Calculated properties

Calculations on the gas-phase dissociative electron attachment e⁻ + NH2Cl → NH2⁻ + Cl with B2GP-PLYP-D3(BJ)//ωB97X-D3(BJ) (remark: not checked against measurements) yield an Eth (thermochemical, 0 K) of 1.79 eV.